DFT results

r2SCAN+rVV10 predicts that K3CeTh2Se6 in C2/m has a formation energy of -1.85 eV per atom. r2SCAN+U predicts that Mn3Fe2O8 in C2/m, No. 12 has a formation energy of -1.78 eV per atom. r2SCAN+rVV10 gives Cs2BeGeSe4 in Fddd, No. 70 a formation energy of -1.03 eV per atom. r2SCAN+rVV10 predicts that NaLiPbBr4 in Imma, No. 74 has a formation energy of -1.43 eV per atom.